Simulation summary

Crystal	Space group	System	Method	Result
rhombohedral Ti2RhC	R-3m	neutral V_C, 28-site supercell	r2SCAN+SOC	electronic density of states near the Fermi level (within about 0.4 eV) 0.689 states/eV per atom
rhombohedral Sc4Pd2NiZn(11-20)	R-3m	11.5 Å thick film	DFT (r2SCAN)	mean nearest-neighbor separation 2.694 Å; extent of the slab's atomic coordinates along the surface normal 9.428 Å; minimum atomic pair distance r_min 2.563 Å